m-HfO₂, boron interstitial, spin state with total moment 1 μB for defect charge +2 and 0 μB for defect charge +1, metastable form of the defect at charge +2; DD-r²SCAN (remark: one charge is never the lowest (negative U); the host also self-traps holes; such values missed their lab check); emission linewidth at 0 K for hole capture by the +1 charge state: 0.60 eV